| Compound | Method | Remark | Adsorption energy E_ads (negative = bound) [eV] | Formation energy, ΔE_form, using solid Al, CH4 gas and H2 gas as references [eV] |
|---|---|---|---|---|
| Al(CH3CH(CH2)CH3)3 adsorbed on Al-terminated Ni2Al3(10-11) | r2SCAN+rVV10//rev-vdW-DF2 | the same calculation in rev-vdW-DF2 missed its lab check; some starts fell apart, so it may be short-lived | -1.59 | 7.17 |